At the MEAM (force field) level, the face-centered cubic Pd(110) surface (8.4 Å film) shows a surface energy per unit area of 1.73 J/m^2. In experiments on Pd (fcc, Fm-3m), the mean surface energy is 2.1 J/m².
According to PBEsol, the CrNbO$_{4}$(100) surface (space group I-4m2) (7.7 Å film) has a maximum site-projected spin moment of 2.757 μB.
At the PBE level, the Ga$_{2}$AlAs$_{3}$(100) surface (space group Imm2) (10.2 Å film) shows an electron affinity (EA) of 4.21 eV.
At the LDA level, NbMo3S3Se5 (space group Pm) (remark: doubtful) shows a mean density of states in a window of roughly ±0.4 eV centred on E$_{F}$ of 0.263 states/eV per atom.
According to revPBE+D3, $\mathrm{Zn_{Si}}$ (q = 0) in ZnSiN$_{2}$ (space group P3m1) (36-atom cell) has a maximum site-projected spin moment of 0.000 μB.
At the PBEsol level, Zr$_{2}$MoWTe$_{16}$ (space group I422) shows a density of 7.201 g/cc, an average nearest-neighbor distance of 2.843 Å, a unit-cell parameter a of 9.153 Å, a lattice parameter c of 13.79 Å, an average distance between W and its 8 nearest neighbours of 2.833 Å and an average distance between Mo and its 8 nearest neighbours of 2.831 Å.
According to PBE, Mo$_{3}$CrN$_{4}$ (space group P-6m2) (remark: doubtful) has a mean density of states in a window of roughly ±0.2 eV centred on E$_{F}$ of 0.541 states/eV per atom.
At the PBEsol+SOC level, a sheet of SnPbSe2 (remark: doubtful: it includes the strain energy of another functional's geometry) shows an alloy formation energy referenced to the corresponding SnSe and PbSe sheets of 1.916 meV per atom.
According to HSE06@PBE, GaAl$_{2}$N$_{2}$As (space group P2$_{1}$) has a calculated E$_{g}$^dir of 2.939 eV.
According to PBEsol, Cu substituting for Mg (site 1 of 2) in MgZnO2 (space group Pmmm) (1 in 12) has a total magnetic moment per cell of 0.999 μB and a maximum site-projected spin moment of 0.552 μB.
At the PBE level, the Th2S3-type Ti$_{2}$O$_{3}$(001) surface (space group Pnma) (8.2 Å film) shows a surface energy per unit area of 1.68 J/m^2.
At the PBE level, an isolated sheet of GeAsSe shows a unit-cell parameter a of 5.119 Å, a lattice constant b of 10.37 Å and a thickness between the outermost atoms of 3.430 Å.
At the HSE06 level, $\mathrm{Pb_{Sb}}$ in trigonal Cs$_{3}$Sb$_{2}$Br$_{9}$ (space group P-3m1) (1 in 4) (remark: doubtful) shows a total magnetic moment per cell of 0.500 μB and a maximum site-projected spin moment of 0.060 μB.
According to LDA, ZrSn$_{2}$GeSi$_{2}$N$_{8}$ (space group Pm) has an E$_{form}$ of -0.78 eV per atom.
At the rev-vdW-DF2 level, a sheet of α-GeSe (space group Pnma) (1 layer) shows an average nearest-neighbor distance of 2.542 Å, a thickness between the outermost atoms of 2.589 Å, a unit-cell parameter a of 3.958 Å and a lattice constant b of 4.241 Å.
At the r²SCAN+D3(BJ) level, an isolated sheet of ordered Al$_{0.25}$In$_{0.75}$Se (space group P1) (1 layer) (remark: doubtful) shows an E$_{vac}$ − E$_{VBM}$ of 5.65 eV.